{"formula": "palmierite-type Ba₃V₂O₈", "xc": "r²SCAN", "lowest optical phonon frequency at Γ (imaginary shown as negative) [cm⁻¹]": 40.88, "average electronic part of the relative permittivity": 3.680, "static refractive index n(0) averaged over directions": 1.918, "Δn (ne − no)": 0.011}
{"formula": "Sr2CdSn3", "sg": "Cm", "xc": "MACE-MPA-0 (machine-learned potential)", "lowest optical phonon frequency at Γ (imaginary shown as negative) [cm⁻¹]": 39.63}